When trigonal PuMgKCl<sub>6</sub> (P-31c, No. 163) is calculated with r²SCAN+rVV10, the electron density-of-states effective mass is 15 m₀, the N<sub>c</sub> at 300 K is 1.5e+21 cm^-3, the ΔE to next CB (same spin) is 0.00 eV, the energy offset to the CBM of the other spin channel is 1.66 eV, the m<sub>h</sub>* (DOS) is 24 m₀ and the N<sub>V</sub> (300 K) is 3e+21 cm^-3.